First-principles data

LaFeIrSi₂ (I-4m2) was studied in DFT (PBEsol), where its bulk modulus equals 145 GPa.